When La₃Po₄Y in Pm-3m, no. 221 is calculated with LDA+SOC (remark: doubtful: it includes the strain energy of another functional's geometry), the formation energy referenced to the Fm-3m phases of LaPo and YPo is 18.17 meV/atom.
When LaPo₂Y in P4/mmm, no. 123 is calculated with r²SCAN (remark: doubtful: the cell and its end members may not have kept one structure), the formation energy referenced to the Fm-3m phases of LaPo and YPo is 28.10 meV/atom.